Simulation summary

- BaPb3 (R-3m, no. 166), +0.75% uniaxial strain along [0001]: PBEsol+D3(BJ) near-Fermi-level density of states (DOS, window half-width ≈ 0.4 eV) 0.516 states/eV per atom